δ′-NbN [P63/mmc] by HISS (remark: without LO-TO splitting) → top zone-centre optical mode 723 cm⁻¹
LaGd2In3 [No. 123] by DFT (r2SCAN) → incompressibility 53 GPa
FeCoSi2 [No. 12] by optPBE-vdW → average volume per atom 10.8 Å³ per atom
Sr4BrCl7 [Pm] by DFT-PBEsol → incompressibility 22 GPa
Bi2Te2O7 [No. 12], -2% strain applied along the [100] axis by PET-MAD-S 1.6+D3(BJ) (machine-learned potential) → strain energy E_s 2.387 meV per atom, uniaxial tensile stress (negative in compression) -2.304 GPa
YRu2RhB2 [Cmmm] by DFT (r2SCAN) → theoretical band gap 0.00 eV
MoGaSb [No. 107] by DFT (LDA) → density of states within about 0.2 eV of the Fermi energy 0.212 states/eV per atom, Fermi velocity averaged over the Fermi surface 3.451 10⁵ m/s
orthorhombic LaInO3 [No. 62], -1.5% strain applied along the [100] axis by DFT (r2SCAN) → strain energy E_s 1.573 meV per atom, uniaxial tensile stress (negative in compression) -2.368 GPa
LaZnAsN [No. 160] by hybrid DFT (HSE06) (remark: without LO-TO splitting) → top zone-centre optical mode 575 cm⁻¹
MgGeN2 [No. 166], +0.5% strain applied along the [11-20] axis by DFT-PBEsol → unit-cell parameter a 2.965 Å, c-axis length 14.90 Å, ρ_calc 5.470 g/cm^3, mean nearest-neighbor separation 2.073 Å, smallest first-neighbour distance of germanium 2.034 Å, maximum distance from Ge to its first-shell neighbors 2.046 Å; vs experimental value: unstrained MgGeN2 (Pna21): density 4.41 g/cm³ (X-ray density, X-ray powder diffraction)
La2SbAs [No. 166] by DFT-PBEsol → average volume per atom 30.9 Å³ per atom
NbMoSeTe3 [No. 156], (0001)-plane biaxial strain: +1.5% by r²SCAN+rVV10 → lowest ω_opt(Γ) (< 0 if imaginary) 21.55 cm⁻¹
Sr2NiCuSb2 [P-6m2] by DFT-PBEsol → lowest ω_opt(Γ) (< 0 if imaginary) 63.23 cm⁻¹
HgMg5S3Se3 [P3m1] by DFT (r2SCAN) → formation energy per atom -1.32 eV per atom
rock-salt TiN [No. 225], (001) biaxial strain, ε_∥ = +1.5%, ε_⊥ = 0 by DFT (r2SCAN) → density of states within about 0.2 eV of the Fermi energy 0.424 states/eV per atom, Fermi velocity averaged over the Fermi surface 7.039 10⁵ m/s, ħω_p (directional average) 7.645 eV, ω_p (basal plane) 7.593 eV, ħω_p,c 7.748 eV, product of resistivity and electron mean free path, averaged over directions 6.152 10⁻¹⁶ Ω m²; vs experimental value: unstrained TiN (Fm-3m): plasma energy 7 eV
Sr3Cu2AgAs3 [No. 155] by PET-OMat-S (machine-learned potential) → formation energy per atom -0.76 eV per atom
Ga2Al3P3As2 [No. 44], under 2 GPa pressure by DFT (r2SCAN) (remark: without LO-TO splitting) → top zone-centre optical mode 446 cm⁻¹
MgGeSbAsO8 [No. 8] by hybrid DFT (HSE06) → average nearest-neighbor distance around Sb (CN = 4) 1.865 Å, average nearest-neighbor distance around As (CN = 4) 1.699 Å
Rh3AsP [No. 24] by vdW-DF-cx (remark: doubtful: it includes the strain energy of another functional's geometry) → ΔH_mix relative to Rh3P2 (P-4m2) and Rh3As2 (P-4m2) -1.788 meV per atom
Sc3C2 [P-3m1], at 5 GPa by DFT (r2SCAN) → unit-cell parameter a 3.323 Å, c-axis length 8.156 Å, ρ_calc 3.383 g/cm^3, mean nearest-neighbor separation 2.221 Å, smallest first-neighbour distance of scandium 2.177 Å, maximum distance from Sc to its first-shell neighbors 2.396 Å
Ba2ZnO3 [No. 15] by DFT (r2SCAN) → low-frequency dielectric constant 18.7
CaY2GeO6 [R-3] by hybrid DFT (HSE06) (remark: without LO-TO splitting) → top zone-centre optical mode 689 cm⁻¹
Ir2CuAl6 [No. 164] by DFT-PBEsol → lowest ω_opt(Γ) (< 0 if imaginary) 61.67 cm⁻¹, phonon-limited basal-plane resistivity at 300 K 12.47 μΩ·cm, phonon-limited electrical resistivity ρ_c at 300 K 16.57 μΩ·cm, total EPC strength λ 0.484, mean free path l_e of conduction electrons at 300 K 8.743 nm
BaCu2AsP [No. 107] by SOGGA → average volume per atom 18.8 Å³ per atom
Ce2N2Se [No. 164], (0001)-plane biaxial strain: -2% by DFT-PBEsol → lowest ω_opt(Γ) (< 0 if imaginary) 122.0 cm⁻¹
Au5Cu3 [No. 123] by DFT-PBEsol → average volume per atom 14.9 Å³ per atom
Pb2CaSbBr2Cl [No. 123] by DFT (r2SCAN) → formation energy per atom -1.16 eV per atom
AuGePSe [R3m] by DFT-PBEsol → average volume per atom 22.6 Å³ per atom
Zn5SSe2Te2 [No. 160] by PET-OMAD-S+D3(BJ) (machine-learned potential) → average volume per atom 23.1 Å³ per atom
Ca4Al3GaO10 [No. 12] by SevenNet-l3i5 (machine-learned potential) → G_H 61.74 GPa, Young's modulus E in the Hill approximation 158.6 GPa, ω_max(Γ) of the simulation cell 778.1 cm⁻¹, ΔH_mix relative to Ca2Al2O5 (Fmmm) and Ca2Ga2O5 (Fmmm) 6.683 meV per atom, ν_H 0.284, speed of sound (longitudinal, polycrystalline) 7.537 km s⁻¹
CaBiBO4 [No. 12] by hybrid DFT (HSE06) → theoretical min. direct gap 4.783 eV
W3Cr5 [No. 123] by DFT (r2SCAN) → formation energy per atom 0.22 eV per atom